Computed values

| formula | symmetry | theory | result |
|---|---|---|---|
| LiAgAl2Se4 | I-4, no. 82 | HSE06 | computed least direct gap 3.18 eV; computed band gap with spin-orbit coupling 3.12 eV |
| Tl2MnF8 | P-1, no. 2 | HSE06 | computed least direct gap 0.57 eV |